Calculated properties

ordered Ta<sub>0.5</sub>Nb<sub>0.5</sub>N (#187), neutral vacant Ta site (VTa), 36-atom host supercell, chemical potentials taken from the elemental phases
functional: GGA-PBEsol
defect formation enthalpy ΔH<sub>f</sub>: 3.73 eV

wurtzite BeTe, neutral vacant Be site (VBe), Be-rich limit, 48-atom supercell
functional: MACE-MPA-0 (machine-learned potential)
defect formation enthalpy ΔH<sub>f</sub>: 1.91 eV

SnBiSbTe4 (R3m), neutral Te interstitial, 28-atom cell, from the pure elements
functional: PET-MAD-S 1.6 (machine-learned potential)
remark: doubtful: it includes the strain energy of another functional's geometry
defect formation enthalpy ΔH<sub>f</sub>: 1.85 eV

HfZrCN (P4/mmm), neutral N vacancy, 32-atom cell, from the pure elements
functional: GGA-PBE
remark: doubtful: it includes the strain energy of another functional's geometry
defect formation enthalpy ΔH<sub>f</sub>: 3.56 eV

Si2Ge5C (P3m1), neutral Ge vacancy (site 2 of 5), 32-atom cell, from the pure elements
functional: PET-MAD-S 1.6 (machine-learned potential)
defect formation enthalpy ΔH<sub>f</sub>: 2.06 eV

ordered In<sub>1.5</sub>Al<sub>0.5</sub>O<sub>3</sub> (#146), neutral vacant O site (VO) (site 1 of 2), 40-atom host supercell, chemical potentials taken from the elemental phases
functional: LDA
remark: doubtful: it includes the strain energy of another functional's geometry
defect formation enthalpy ΔH<sub>f</sub>: 4.31 eV

ordered Zn<sub>0.5</sub>Mg<sub>0.5</sub>Se<sub>0.5</sub>Te<sub>0.5</sub> (#156), neutral Te self-interstitial (Te<sub>i</sub>), 36-atom host supercell, chemical potentials taken from the elemental phases
functional: GGA-PBE
defect formation enthalpy ΔH<sub>f</sub>: 1.24 eV

WB4 (Immm), neutral W vacancy, under +1.5% of biaxial strain in the (001) plane, 40-atom cell, W-rich
functional: optB88-vdW
remark: doubtful: it includes the strain energy of another functional's geometry
defect formation enthalpy ΔH<sub>f</sub>: 3.81 eV

YScInN3 (Pmmm), neutral In vacancy (site 2 of 2), 24-atom cell, from the pure elements
functional: SevenNet-l3i5+D3(BJ) (machine-learned potential)
defect formation enthalpy ΔH<sub>f</sub>: 4.89 eV

AlPS<sub>2</sub>Se<sub>2</sub> (#81), neutral vacant P site (VP), 24-atom host supercell, chemical potentials taken from the elemental phases
functional: r²SCAN+rVV10
remark: doubtful: it includes the strain energy of another functional's geometry
defect formation enthalpy ΔH<sub>f</sub>: 4.51 eV

ordered SnS<sub>1.25</sub>Se<sub>0.75</sub> (#8), neutral vacant Se site (VSe) (site 2 of 2), 24-atom host supercell, chemical potentials taken from the elemental phases
functional: GGA-PBEsol
defect formation enthalpy ΔH<sub>f</sub>: 1.38 eV

TiGeO4 (Cmmm), neutral O vacancy (next to 1 Ge and 2 Ti), 24-atom cell, from the pure elements
functional: GGA-PBEsol
defect formation enthalpy ΔH<sub>f</sub>: 4.43 eV